Calculated properties

ordered Mg₀.₅Zn₀.₅S [P-4m2], under biaxial strain of +2% in the (001) plane, other dimensions fixed by OFR2 -> energy relative to the unstrained structure 6.864 meV atom⁻¹, mean biaxial stress (tension positive) 2.786 GPa
AlB₂N₂P [I-4m2], -1.5% uniaxial deformation along [110] by DFT (PBEsol) -> energy relative to the unstrained structure 1.894 meV atom⁻¹, tension-positive uniaxial stress -4.394 GPa
CdMg₃S₃Te [R3m], +1% uniaxial deformation along [11-20] by SCAN+rVV10 -> energy relative to the unstrained structure 0.864 meV atom⁻¹, tension-positive uniaxial stress 0.378 GPa
Sr3Sc2O6 [I4/mmm], +1.2% biaxial strain in the (001) plane by DFT (PBEsol) -> energy relative to the unstrained structure 3.069 meV atom⁻¹, mean biaxial stress (tension positive) 2.743 GPa
Al₃GaN₂P₂ [Pm], +4.5% strain along [001], no Poisson relaxation by DFT (r2SCAN) -> energy relative to the unstrained structure 20.30 meV atom⁻¹, tension-positive uniaxial stress 9.518 GPa
AsGa₆P₂Sb₃ [P3m1], +2.4% uniaxial deformation along [0001] by r2SCAN+SOC -> energy relative to the unstrained structure 5.370 meV atom⁻¹, tension-positive uniaxial stress 2.854 GPa
ordered In₀.₅Ga₀.₅N [P3m1], -1% uniaxial deformation along [0001] by GFN1-xTB (tight binding) -> energy relative to the unstrained structure 0.661 meV atom⁻¹, tension-positive uniaxial stress -1.378 GPa
Al₂GaN₄Y [Pmm2], +1.2% uniaxial deformation along [010] by DFT (PBEsol) -> energy relative to the unstrained structure 0.622 meV atom⁻¹, tension-positive uniaxial stress 1.339 GPa
TeZn [F-43m], under biaxial strain of +2.25% in the (111) plane, other dimensions fixed by DFT (PBEsol) -> energy relative to the unstrained structure 9.662 meV atom⁻¹, mean biaxial stress (tension positive) 2.463 GPa
tungstenite (S₂W) [P6₃/mmc], -4.5% strain along [1-100], no Poisson relaxation by DFT (LDA) -> energy relative to the unstrained structure 32.09 meV atom⁻¹, tension-positive uniaxial stress -13.84 GPa
zinc-blende InSb, +1.2% uniaxial deformation along [110] by DFT (PBEsol) -> energy relative to the unstrained structure 0.631 meV atom⁻¹, tension-positive uniaxial stress 0.646 GPa
AsBiO₄ [I4₁/a], -0.5% equibiaxial strain in (110) by PET-OMat-S (machine-learned potential) -> energy relative to the unstrained structure 0.356 meV atom⁻¹, mean biaxial stress (tension positive) -0.890 GPa
Al₂O₃ [Cmc2₁], +2% equibiaxial strain in (001) by PET-OMat-S (machine-learned potential) -> energy relative to the unstrained structure 8.528 meV atom⁻¹, mean biaxial stress (tension positive) 4.819 GPa
Ag₂Cu₃Ni [P-3m1], -1% uniaxial deformation along [0001] by PET-OMAD-S (machine-learned potential) -> energy relative to the unstrained structure 0.754 meV atom⁻¹, tension-positive uniaxial stress -1.832 GPa
Mg5S3Se2 [Cm], +2.4% biaxial strain in the (001) plane, other dimensions held by DFT (PBEsol) -> energy relative to the unstrained structure 9.735 meV atom⁻¹, mean biaxial stress (tension positive) 2.594 GPa
F₆RbTc [Fm-3m], under biaxial strain of +3% in the (110) plane, other dimensions fixed by DFT (PBEsol) -> energy relative to the unstrained structure 3.583 meV atom⁻¹, mean biaxial stress (tension positive) 0.651 GPa
S₂TeZn₃ [I-4m2], +1.2% equibiaxial strain in (001) by Stillinger-Weber (force field) -> energy relative to the unstrained structure 2.750 meV atom⁻¹, mean biaxial stress (tension positive) 1.579 GPa
Si [C2/m], -1% uniaxial strain along [100] by DFT (PBEsol) -> energy relative to the unstrained structure 0.764 meV atom⁻¹, tension-positive uniaxial stress -1.134 GPa
P-AlCTi₃, -1.2% equibiaxial strain in (001) by PET-MAD-S 1.6 (machine-learned potential) -> energy relative to the unstrained structure 3.962 meV atom⁻¹, mean biaxial stress (tension positive) -3.751 GPa
Mg₂O₇SrTi₂ [Imm2], -2% uniaxial deformation along [100] by DFT (PBEsol) -> energy relative to the unstrained structure 3.117 meV atom⁻¹, tension-positive uniaxial stress -4.377 GPa
KNO₃-III, +1% equibiaxial strain in (10-10) by DFT (PBEsol) -> energy relative to the unstrained structure -0.008 meV atom⁻¹, mean biaxial stress (tension positive) 0.252 GPa
zinc-blende AlAs [F-43m], +1.5% biaxial strain in the (110) plane, other dimensions held by PET-OMat-S (machine-learned potential) -> energy relative to the unstrained structure 5.334 meV atom⁻¹, mean biaxial stress (tension positive) 2.336 GPa
Br₂CaCl₄SbTl [C2], +1.5% uniaxial deformation along [001] by DFT (PBEsol) -> energy relative to the unstrained structure 0.205 meV atom⁻¹, tension-positive uniaxial stress 0.132 GPa
ordered MgSe₀.₂₅Te₀.₇₅ [R3m], -2.4% equibiaxial strain in (0001) by PBEsol+D3 -> energy relative to the unstrained structure 7.311 meV atom⁻¹, mean biaxial stress (tension positive) -1.689 GPa
Co₂Ge₂Y [I4/mmm], -3% equibiaxial strain in (001) by MACE-MPA-0 (machine-learned potential) -> energy relative to the unstrained structure 16.50 meV atom⁻¹, mean biaxial stress (tension positive) -5.516 GPa
ordered Cd₀.₆₂₅Hg₀.₃₇₅S [P3m1], -2% equibiaxial strain in (0001) by PET-MAD-S 1.6+D3(BJ) (machine-learned potential) -> energy relative to the unstrained structure 5.509 meV atom⁻¹, mean biaxial stress (tension positive) -1.725 GPa
Cd₂HgMgS₄ [Pm], -2.4% uniaxial deformation along [001] by DFT (LDA) -> energy relative to the unstrained structure 1.939 meV atom⁻¹, tension-positive uniaxial stress -1.105 GPa
O₅Ta₂ [C2/m], -1% equibiaxial strain in (100) by DFT (r2SCAN) -> energy relative to the unstrained structure 1.641 meV atom⁻¹, mean biaxial stress (tension positive) -1.513 GPa
ordered Si₀.₅Ge₀.₅O₂ [P1], +0.5% equibiaxial strain in (100) by DFT (r2SCAN) -> energy relative to the unstrained structure 0.175 meV atom⁻¹, mean biaxial stress (tension positive) 0.424 GPa
HP-Bi₂O₃, under biaxial strain of +1.6% in the (0001) plane, other dimensions fixed by PET-OMat-S (machine-learned potential) -> energy relative to the unstrained structure 2.056 meV atom⁻¹, mean biaxial stress (tension positive) 1.164 GPa
Cl₆CsInK₂ [R3], -2% equibiaxial strain in (0001) by DFT (r2SCAN) -> energy relative to the unstrained structure 2.050 meV atom⁻¹, mean biaxial stress (tension positive) -0.472 GPa
TaAs [I41md], +1.5% shear strain between [001] and [110] by DFT (LDA) -> energy relative to the unstrained structure 1.049 meV atom⁻¹, shearing stress 1.335 GPa